| crystal | space group | system | theory | remark | result |
|---|---|---|---|---|---|
| Nb₂WMo₆ (100) | #12 | 6.1 Å thick | HSEsol | - | calculated electronic band gap 0.00 eV |
| ordered Cd₀.₃₇₅Hg₀.₅Zn₀.₁₂₅S | #6 | neutral Cuᵢ, cell size N_atoms = 32 | DFT-HSE06 | - | calculated width of the largest electronic gap close to E_F 1.183 eV; calculated ε(lowest unoccupied) − ε(highest occupied) 0.000 eV |
| LuPtSn | P31m | neutral Sn-on-Pt antisite (next to 3 Lu and 6 Sn), 27-atom cell, from the pure elements | optB88-vdW | doubtful: it includes the strain energy of another functional's geometry | defect formation enthalpy ΔH_f 3.22 eV |
| BaPd₃Ga₄ | #123 | Au(Pd) (8-fold site), x_Au = 8.33% | r2SCAN+D3(BJ)-ATM | - | electronic DOS in a window of about ±0.4 eV centered on the Fermi energy 0.416 states/eV per atom |
| ordered Cs₀.₅Rb₀.₅MgP | #99 | - | DFT-PBEsol | - | calculated electronic band gap 1.50 eV |
| ordered In₀.₅Al₀.₅P₀.₁₂₅As₀.₈₇₅ | #160 | neutral V(In) (site 4 of 4), 48-atom supercell, referenced to the pure elements | DFT-HSE06 | doubtful: it includes the strain energy of another functional's geometry | defect formation enthalpy ΔH_f 3.91 eV |
| LaNiO₂ | #123 | Rh(Ni), sublattice concentration 1/8 | DFT-PBEsol | doubtful | electronic DOS in a window of about ±0.4 eV centered on the Fermi energy 0.237 states/eV per atom; spin polarization near E_F -9.64 %; total spin moment m_s of the cell 1.085 μB; largest local spin magnetic moment μ_spin 0.663 μB |
| Sc₆C₂PSe₃ | #2 | neutral V(C), 36-atom supercell, referenced to the pure elements | DFT-PBEsol | - | defect formation enthalpy ΔH_f 1.50 eV |